r²SCAN gives PdNi2Ga (space group P4/mmm) a density of states within about 0.4 eV of the Fermi energy of 0.656 states/eV per atom, a near-EF spin polarization of -57.51 %, a highest zone-center phonon frequency of the computed cell of 273.4 cm⁻¹ and a maximum site-projected spin moment of 0.470 μB.
MS2 gives Ni₂PbO₄ (nickel lead oxide) (space group Fd3̄m, cubic) a density of states within about 0.4 eV of the Fermi energy of 0.238 states/eV per atom, a near-EF spin polarization of 74.34 % and a maximum site-projected spin moment of 1.619 μB.
rev-vdW-DF2 predicts that TaTiMo10 (space group P-1) has a density of states within about 0.4 eV of the Fermi energy of 0.562 states/eV per atom.
r²SCAN gives ScHfAg intermetallic (space group P2₁/m, monoclinic) a density of states within about 0.4 eV of the Fermi energy of 0.811 states/eV per atom.
HSE06 gives antiperovskite AlCLa₃ a density of states within about 0.4 eV of the Fermi energy of 0.530 states/eV per atom and a highest zone-center phonon frequency of the computed cell of 404.0 cm⁻¹.
r2SCAN+D3(BJ) gives ZrW₂MoSi₈ (zirconium tungsten molybdenum silicide) (space group Pmmm, orthorhombic) a density of states within about 0.4 eV of the Fermi energy of 0.206 states/eV per atom.
GGA-PBEsol gives MgYPdSi₂ (magnesium yttrium palladium silicide) (space group F222, orthorhombic) a density of states within about 0.4 eV of the Fermi energy of 0.238 states/eV per atom and a highest zone-center phonon frequency of the computed cell of 487.3 cm⁻¹.
r2SCAN+rVV10 gives Mn₃WB₈ (manganese tungsten boride) (space group Fmmm, orthorhombic) a density of states within about 0.4 eV of the Fermi energy of 0.340 states/eV per atom, a near-EF spin polarization of 28.27 % and a maximum site-projected spin moment of 3.373 μB.
BEEF-vdW predicts that Au₄BiGe₄Sb₃ (space group P3m1, trigonal) has a density of states within about 0.4 eV of the Fermi energy of 0.530 states/eV per atom and a ΔE_mix vs. P3m1 AuGeBi and P3m1 AuGeSb of 2.865 meV/atom.
r²SCAN predicts that YbAg₂Si₂ (ytterbium silver silicide) (space group Fmmm, orthorhombic) (remark: doubtful) has a density of states within about 0.4 eV of the Fermi energy of 2.358 states/eV per atom and a highest zone-center phonon frequency of the computed cell of 482.8 cm⁻¹.
rVV10 predicts that Ag₂AuCa₃Pt₃Sr₃ (space group C2, monoclinic) (+2.4% biaxial strain parallel to (100), zero out-of-plane strain) has a density of states within about 0.4 eV of the Fermi energy of 0.417 states/eV per atom.
HSE06 predicts that Ca₄InGa₅Si₂ (calcium indium gallium silicide) (space group Imm2, orthorhombic) has a density of states within about 0.4 eV of the Fermi energy of 0.288 states/eV per atom.